First-principles data

With RPBE, we obtain for the Al vacancy on fcc Al(111) (in a larger cell of 150 sites, ideal cut) (remark: not checked against measurements) an E$_{form}$ vs. bulk of 0.44 eV.
With rev-vdW-DF2, we obtain for Au substitutional at the S site of freestanding single-layer 2H-WS$_{2}$ (remark: not checked against measurements) a formation energy when neutral (from fcc Au and α-S) of 3.69 eV.